With r2SCAN+SOC, we obtain for V2IrB2 (space group Pnnm, no. 58) (r2SCAN-relaxed structure, c < a < b) an areal ballistic conductance for transport normal to the (001) plane of 0.633 ×10¹⁵ S/m², an areal ballistic conductance for transport normal to the (100) plane of 0.375 ×10¹⁵ S/m², an areal ballistic conductance for transport normal to the (010) plane of 0.438 ×10¹⁵ S/m², an areal ballistic conductance for transport normal to the (110) plane of 0.392 ×10¹⁵ S/m², an areal ballistic conductance for transport normal to the (101) plane of 0.600 ×10¹⁵ S/m² and an areal ballistic conductance for transport normal to the (011) plane of 0.621 ×10¹⁵ S/m².
Calculations on one impact of a neutral 25 eV Ar atom on initially bare Cu(111), after adding 9.1 Cl per nm² (incident along the normal, on a line that passes 0.30 Å from Cu 0.5 Å below the top and 1.30 Å from Cu 2.5 Å below the top, slab at 0 K, depths below the host's highest atom, negative above it) with r2SCAN molecular dynamics (remark: one trajectory, not a mean) yield a slab KE at t = 1.2 fs of 0.00 eV, a slab KE at t = 7.1 fs of 0.00 eV, a slab KE at t = 13 fs of 0.00 eV, a slab KE at t = 19 fs of 0.01 eV, a slab KE at t = 25.1 fs of 0.11 eV and a slab KE at t = 30.8 fs of 6.51 eV.